## InTlRb₂Br₄ in P2/m, No. 10
HSE results
calculated minimum vertical band gap: 3.584 eV

## Ta₄Nb₄SiGe₃ in Amm2, No. 38
MACE-MPA-0 (machine-learned potential) results
atomic volume: 17 Å3/atom

## rhombohedral FeBiO₃, +2% biaxial strain in the (10-10) plane, other dimensions held
PBEsol+DMFT results
largest long-lived d-shell local moment in the paramagnetic state: 4.700 Bohr magnetons
largest instantaneous d-shell magnetic moment: 4.726 Bohr magnetons

## Ca2CuZn3 in R-3m
r²SCAN results
DOS within ~0.2 eV of EF: 0.506 states/eV per atom
directionally averaged bare plasma frequency: 5.861 eV
basal-plane Drude plasma energy ħω_p: 6.100 eV
intraband plasma energy for polarisation parallel to the c axis: 5.350 eV
orientationally averaged ρλ figure of merit: 11.22 10⁻¹⁶ Ω m²
ρλ figure of merit for basal-plane transport: 10.27 10⁻¹⁶ Ω m²

## ZrSi2C3 in Imm2, +1.5% uniaxial strain along [010]
GGA-PBEsol results
minimum optical phonon frequency ω_min at the Γ point (imaginary modes negative): 169.9 cm^-1

## Cu3Au-type Pt₃Zn
r²SCAN results
calculated bandgap: 0.0 eV

## Zn₅Au in P-62m, No. 189, -1% biaxial strain in the (0001) plane
GGA-PBEsol results
remark: without LO-TO splitting
top zone-centre optical mode: 203 cm^-1

## MoRu3Al2 in P4/mmm
HSE12s results
DOS within ~0.2 eV of EF: 0.372 states/eV per atom

## SnAg₂Ba₂As in P-6m2, No. 187
GGA-PBEsol results
remark: without LO-TO splitting
top zone-centre optical mode: 173 cm^-1

## CaMgTe2 in Cmcm
PET-OMAD-S+D3(BJ) (machine-learned potential) results
formation enthalpy: -1.2 eV per atom

## Cd₂RbCsP₂ in P-3m1, No. 164
TM results
orientationally averaged effective hole mass (harmonic average): 0.112 m0

## ZnCuY₂As₂O₂ in P-4m2, No. 115
PBEsol+U results
DOS within ~0.2 eV of EF: 0.188 states/eV per atom

## HfPdGeSi in Pmn21
HSE12 results
atomic volume: 17 Å3/atom

## SnMg₂GeN₄ in Pc, No. 7
r²SCAN results
orientationally averaged effective hole mass (harmonic average): 0.562 m0
maximum phonon frequency at Γ (simulation cell): 734.9 cm^-1
E_mix (ref. MgGeN₂ and MgSnN₂, both Pna21): 6.119 meV/atom

## SnNiO₃ in R-3, No. 148
HSE results
remark: without LO-TO splitting
top zone-centre optical mode: 648 cm^-1

## SnPSe in Immm, No. 71
r²SCAN+SOC results
formation enthalpy: 0.0 eV per atom

## MgCa₂Se₃ in Cc, No. 9
r²SCAN-L results
formation enthalpy: -1.7 eV per atom

## TiNbSe4 in P2/m, +2% biaxial strain in the (001) plane, other dimensions held
vdW-DF3-opt2 results
DOS within ~0.2 eV of EF: 0.542 states/eV per atom
elastic strain energy: 7.880 meV/atom
mean biaxial stress (tension positive): 2.847 GPa

## TiZrSi in P4/nmm, No. 129
HISS results
atomic volume: 17 Å3/atom

## Al₃PtCo₂ in P4/mmm, No. 123
vdW-DF3-opt2 results
DOS within ~0.2 eV of EF: 0.338 states/eV per atom

## Pt₂MoW in I4/mmm, No. 139
GGA-PBEsol results
DOS within ~0.2 eV of EF: 0.764 states/eV per atom
mean Fermi velocity ⟨vF⟩: 3.931 10⁵ m/s
G_Hill: 161.6 GPa
E_Hill: 413.8 GPa
directionally averaged bare plasma frequency: 4.826 eV
basal-plane Drude plasma energy ħω_p: 4.533 eV

## Y₂MgB₆ in P6/mmm, No. 191
r²SCAN results
ρ(300 K): 35 μΩ cm

## WGe in P2₁3, No. 198
HSEsol results
calculated bandgap: 0.0 eV

## infinite-layer NiLaO₂, -1% biaxial strain in the (100) plane
GGA-PBEsol results
minimum optical phonon frequency ω_min at the Γ point (imaginary modes negative): 111.2 cm^-1